At the RPBE on rescaled r2SCAN geometries level, the Al_Ru–Ti_Ru defect pair in Ru (space group P63/mmc, No. 194) (96-site supercell, 5.05 Å apart, on lattice sites 5.06 Å apart, sharing 1 host neighbour) (remark: the same calculation in r2SCAN missed its lab check on indium's pairs in Cu and Ag) shows a binding energy of the complex (positive if association is favoured) of 0.039 eV.
At the RPBE on rescaled r2SCAN geometries level, the Cu-Cl pair (Cu on Mo's site and Cl on Mo's site) in Mo (space group Im-3m) (108-site supercell, 2.98 Å apart, on lattice sites 2.73 Å apart, sharing no host neighbours) (remark: the same calculation in r2SCAN missed its lab check on indium's pairs in Cu and Ag) shows a binding energy of the complex (positive if association is favoured) of 0.128 eV.
At the RPBE on rescaled r2SCAN geometries level, the Ta_Cu–S_Cu defect pair in Cu (space group Fm-3m, No. 225) (108-site supercell, 2.46 Å apart, on lattice sites 2.53 Å apart, sharing 4 host neighbours) (remark: the same calculation in r2SCAN missed its lab check on indium's pairs in Cu and Ag; the interaction reaches far, so further shells and periodic images may matter) shows a binding energy of the complex (positive if association is favoured) of 0.289 eV.